Computed values

When H at the Σ7 (21-30)[0001] symmetric tilt grain boundary in hcp Ru (with 1.64 solute atoms per square nanometre) is calculated with RPBE (remark: the same calculation in r2SCAN missed its lab check), the ΔE_seg of the lowest-energy segregation site vs. the most stable bulk Ru site (negative = favourable) is -0.27 eV. We ran r2SCAN on r2SCAN+rVV10 geometries on an unsupported w-ZnO(0001) film (P6_3mc, 3 cation layers) (2×2 cell, with 1 × (O²⁻ added on the positive face and O²⁻ taken off on the negative face) per 36 Å² cell) (remark: not checked against measurements; rough, as the bare film leaves this phase) and found that its energy change relative to the bare film per pair of surface charges added (negative = favorable) is 2.478 eV. We ran r2SCAN-D4//PBE0-D3(BJ) on the gas-phase reaction ZrCp2Et2 → ZrCp2HEt + C2H4 (remark: not checked against measurements) and found that its heat of reaction at 298 K (ΔH, negative if exothermic) is 99.5 kJ/mol. We ran ωB97M-V//r2SCAN+rVV10 on XeF2 on am-SiO2 with a surface OH concentration of 4.1×10¹⁴ cm⁻² (intact molecule, surface coverage 0.69 nm^-2) (remark: the same calculation in r2SCAN+rVV10 missed its lab check; one small patch, and a learned potential made the glass; the surface is metastable, as it has a lower form; at best metastable, as a reacted form is lower in r2SCAN+rVV10) and found that its adsorbate binding energy Eb (more negative = stronger binding) is -0.69 eV. We ran HSE06 + transition-state theory with a kT/h prefactor on a near-interface Si dangling bond with two C and one N back-bonds at nitrided SiO2 on 4H-SiC(11-20) (0.6 Å into the 4H-SiC from interface 2, total charge -1, reaction: Si-H → bare Si + H in a nearby bond) (remark: one path at one site in one model; the bonds that change differ from those named; this method missed its lab check) and found that its log10 of the ZPE-corrected reverse rate constant in s⁻¹ at 125 °C is 10.8 and its log10 of the ZPE-corrected reverse rate constant in s⁻¹ at 400 °C is 11.9. We ran ωB97M-V without VV10//ωB97X-D3(BJ) on gaseous SiH2(vinyl) (name: dihydrido(vinyl)silicon) and found that its μ is 0.73 D. When isolated Li atom on defective free-standing ML GaSe (one V_Se, upper face) (at the saddle point for penetration through the sheet) is calculated with r2SCAN+rVV10, the height above the mid-plane of the sheet is -1.71 Å, the electrons lost by Li according to Bader charge analysis is 0.85 e, the Hirshfeld atomic spin moment, Li is 0.01 μ_B, the net magnetic moment (spin) is 1 μ_B, the nearest-neighbour Li–Se distance is 2.32 Å and the nearest-neighbour Li–Ga distance is 2.42 Å. When m-ZrO2 (space group P21/c) with substitutional Gd at 6.25% of cation sites and F at 3.12% of anion sites (zero stress, one Zr30Gd2O62F2 special quasirandom structure (SQS)) is calculated with r2SCAN+rVV10, the Gd effective coordination number is 6.9, the mean bond distance of Gd to its bonded neighbours is 2.274 Å, the Zr effective coordination number is 6.7, the mean bond distance of Zr to its bonded neighbours is 2.143 Å, the O effective coordination number is 3.4 and the mean bond distance of O to its bonded neighbours is 2.149 Å. We ran HSE06 on r2SCAN geometries on an O atom (bonded to 3 In and 1 Zn; to 3 In without the defect; 2.91 Å from the defect) at an O vacancy (charge 0; the missing O was bonded to 1 In, 1 Ga and 1 Zn; nearest metals Zn at 2.2 Å, In at 2.2 Å, Ga at 2.6 Å, Zn at 3.2 Å and Zn at 3.3 Å) in low-density a-InGaZnO4 model with ρ = 5.53 g·cm⁻³ (remark: such values missed their lab check; a learned potential made the glass; it may ionize in a larger cell) and found that its ¹⁷O NMR quadrupolar coupling parameter C_Q is 3.80 MHz. We ran r2SCAN+rVV10 on a Pca2_1 Hf0.5Zr0.5O2 (001) slab in vacuum (12 cation layers) (P ∥ c, alternating Hf/Zr planes, 2 H2O(ads) per face and 1 H⁺ moved (P+ face → P− face) per 26 Å²) (remark: not checked against measurements) and found that its surface stress along the 5.04 Å cell edge (tensile positive) is 0.45 N/m, its surface stress in the in-plane direction orthogonal to the 5.04 Å edge of the surface cell (positive values tensile) is -1.00 N/m and its absolute off-diagonal component of the surface stress tensor, with one axis along the 5.04 Å cell edge is 0.99 N/m. When Ta(NMe2)5 adsorbed on bare bixbyite In2O3(111) (intact molecule, surface coverage 0.56 nm^-2) is calculated with r2SCAN+rVV10 (remark: partly dissociated, with a bond stretched by over 18%), the adsorbate charge state from Bader charge analysis (net charge, electron gain negative) is 0.16 e and the vacuum energy level shift on adsorption is -0.97 eV. We ran optB88-vdW//rev-vdW-DF2 on SiN* → N* + Si* on Al-terminated RuAl(100) (remark: the same calculation in rev-vdW-DF2 missed its lab check) and found that its activation energy from the adsorbed reactant is 1.31 eV. When As_Al in wurtzite AlN (charge state 0, orientational average) is calculated with r2SCAN + T-matrix and Boltzmann transport (remark: this method missed its lab check), the defect density threshold for 10% suppression of κph at T = 300 K is 2.3e+18 cm^-3 and the defect density threshold for 50% suppression of κph at T = 300 K is 4.1e+19 cm^-3. We ran CCSD(T)//ωB97X-D3(BJ) on the gas-phase dissociative ionization e⁻ + WOCl4 → WOCl3⁺ + Cl + 2 e⁻ (remark: not checked against measurements; some of this molecule's thresholds have a large triples correction) and found that its thermochemical reaction threshold ΔE(0 K) is 10.87 eV. We ran r2SCAN on r2SCAN+rVV10 geometries on the reaction Si-O + HCl → Si-Cl + H-O of one molecule with one Si-O bond in SiCO glass without hydrogen (carbon content 9 at.%, represented by Si42C10O64) (site selected for a low-energy activated complex, Si–O distance 1.65 Å, first shell of 3 O and 1 C for the attacked Si and 2 Si for the leaving O, Si–O–Si = 92°) (remark: the same calculation in r2SCAN+rVV10 missed its lab check on reaction energies; the glass is a bond-switching model) and found that its ΔE_rxn (vs. free molecule + empty glass, negative = favourable) is -0.13 eV. We ran one-shot HSE06 on r2SCAN+rVV10 orbitals and geometries on an isolated slab of 4 cation layers cleaved from bulk rutile TiO2 (P42/mnm) along the (110) plane (adsorbate-free) (remark: this method missed its lab check; the k-mesh can miss a band edge) and found that its mean bulk-based ionization potential (IP) of the top and bottom surfaces is 8.15 eV.